First-principles data

| Compound | System | Theory | Remark | Areal density of O(film)–Ru(electrode) contacts [per nm²] | Shortest O(film)–Ru(electrode) distance [Å] | Average O(film)–Ru(electrode) bond length [Å] | Areal density of Ge(film)–Ru(electrode) contacts [per nm²] | Shortest Ge(film)–Ru(electrode) distance [Å] | Average Ge(film)–Ru(electrode) bond length [Å] |
|---|---|---|---|---|---|---|---|---|---|
| ferroelectric o-phase (Pca21) Hf₀.₅Zr₀.₅O₂ (111) layer between two grounded Ru (0001) contacts | 6 cation planes thick, ordered alloy, hcp Ru strained to fit the film, abrupt single-domain model, polarization counted from cubic fluorite, with Ge in place of all the outermost cations at its top interface, polarized away from the top interface, at the interface that the polarization points away from | r2SCAN+rVV10 | not checked against measurements; the film reconstructed here | 15.5 | 2.00 | 2.10 | 17.7 | 2.48 | 2.83 |